Calculated properties

crystal  case  method  remark  result
a 2-atom Al cluster on TiN(111), with a full layer of NH in the places of the next N  lowest form found, unreacted with the surface  RPBE  the same calculation in r2SCAN+rVV10 missed its lab check; an idealized termination  E_b/n relative to isolated adatoms (positive = attractive) -0.13 eV; single-atom removal energy, referenced to an isolated adatom on the surface -0.25 eV; formation energy per atom with respect to bulk metal 0.45 eV; E_b = (E_slab + n E_atom − E_cluster/slab)/n 2.70 eV
Sn_6 cluster on Si(111):H with each top-layer Si atom bonded to one H  lowest form found, unreacted with the surface  rev-vdW-DF2  the same calculation in r2SCAN+rVV10 missed its lab check  E_b/n relative to isolated adatoms (positive = attractive) 1.95 eV